DFT results

compound & symmetry & case & method & remark & result \\
\hline
beryllium–zinc neutral-atom pair in isolation & - & lowest electronic state found, relative to the separate atoms & scalar-relativistic Hartree-Fock & not checked against measurements & interaction energy (1.4 Å apart) 7.023 eV; interaction energy (1.5 Å apart) 5.173 eV; interaction energy (1.6 Å apart) 3.833 eV; interaction energy (1.8 Å apart) 2.207 eV; interaction energy (2 Å apart) 1.103 eV; interaction energy (2.2 Å apart) 0.558 eV \\
amorphous SiO2 with 4.1 OH per nm² & - & band of the bend of OH bonded to Si (one mode per cell) at the reacting site after the step O-H* + SiMe3Cl → O-SiMe2Cl* + CH4, 1.5 nm² cell & rev-vdW-DF2 & not checked against measurements; one small patch, and a learned potential made the glass; the product may have lower forms & infrared intensity (per cell, field normal to the surface) 10 km/mol \\
cristobalite-like germanium diselenide & I$\bar{4}$2d & $\mathrm{C_{Ge}}$ & DD-RSH-CAM & a further charge may be stable & highest stable charge 0.00 e \\
TiO$_2$ (rutile) & - & (101) film strained 25% of the way to the lattice of SnO2, space group P1 & GGA-PBEsol & not checked against measurements; its symmetry isn't settled & theoretical band gap 1.91 eV \\
cubic aluminum phosphide & - & $\mathrm{Co_{Al}}$, charge -1, 3 unpaired electrons & HSE & - & on-site force constant of Co (in any direction) 9.5 eV/Å² \\
gaseous HfCl2(NH2)2 & - & name: diamidodichlorohafnium & ωB97X-D3(BJ) & - & Hirshfeld charge on the Hf atom 0.72 e; Hirshfeld charge on each Cl atom -0.23 e; Hirshfeld charge on each amido ligand -0.14 e \\
reaction Mo(CH2CHCH2)Cp(CO)* → MoCp(CO)* + CH2CHCH2* on Mo(321) & - & - & harmonic transition-state theory on r²SCAN+rVV10//rev-vdW-DF2 & the same calculation in rev-vdW-DF2 missed its lab check on barriers & log10 of the forward rate constant in s⁻¹ (200 °C) 7.9; log10 of the forward rate constant in s⁻¹ (300 °C) 8.9; log10 of the forward rate constant in s⁻¹ (400 °C) 9.6; log10 of the backward rate constant in s⁻¹ (300 °C, per site at unit coverages) 3.4 \\
ScF3(100) at its sixfold site & - & reaction Sc* + 3 F* + 3 SiCl4(g) → Sc vacancy + ScCl3(g) + 3 SiFCl3(g) at a top Sc atom (originally bonded to 6 F), 1.62 nm² cell & r²SCAN+rVV10 & this method missed its lab check on which materials etch; includes a rearrangement of the surface; the vacancy's form may be peculiar to r2SCAN+rVV10 & overall reaction energy per atom removed 3.34 eV \\